low-density amorphous InGaZnO4 (5.53 g/cm³) with one O atom replaced by N, O site coordinated by one Ga (1.86 Å), one Zn (1.94 Å) and two In (2.32, 2.40 Å) in the pristine host by r²SCAN (remark: a learned potential made the glass; not checked against measurements, and a related check on crystals missed; the RPA puts such levels lower in energy; one site in one model) -> transition level (+/−) below Ec 0.84 eV